We ran r2SCAN+SOC on the (11-20) facet of Pd1 Sn1 (No. 194) (8.1 Å thin film) (remark: doubtful) and found that its density of states within about 0.2 eV of the Fermi level is 0.516 states/eV per atom.